Benchmark for Ce3CuSiS7 (P63)

Density: calculated: DFT-r2SCAN 4.61 g/cm³ | experiment: 4.69 g/cm³ (hexagonal, single crystal, X-ray density from lattice parameters); 4.673 g/cm³ (hexagonal, X-ray density from lattice parameters)